{"compound": "reaction ZrCpCl3* → ZrCl3* + (Cp)* on Si-terminated ZrSi2(021) (axes c < a < b)", "method": "rev-vdW-DF2", "stretched Zr-C bond length in the TS geometry (bond breaking) [angstrom]": 2.61, "TS imaginary mode frequency with a frozen slab (absolute value) [cm^-1]": 53, "net QTAIM charge on the adsorbate in the transition state [e]": -0.35, "zero-point energy correction to the forward activation energy [eV]": -0.09}